With hybrid DFT (HSE06), we obtain for a F-for-Te substitution (F<sub>Te</sub>) in Y<sub>2</sub>TeSe<sub>2</sub> [Immm, #71] a (+/0) thermodynamic transition level above the valence band edge of 2.11 eV and a (+/0) thermodynamic transition level below the conduction band edge of 0.03 eV.
Calculations on a N-for-Se substitution (N<sub>Se</sub>) in Ag<sub>3</sub>SbSe<sub>2</sub>S<sub>2</sub> [C2, #5] with r2SCAN+rVV10 with HSE06 band edges yield a (0/-) thermodynamic transition level above the valence band edge of 0.57 eV and a (0/-) thermodynamic transition level below the conduction band edge of 0.51 eV.